First-principles data

With r2SCAN, we obtain for Pd4Se (space group P-421c, tetragonal) a reflectance at 450 nm of 47 %, a reflectance at 550 nm of 48 %, a reflectance at 633 nm of 53 % and a reflectance at 650 nm of 54 %.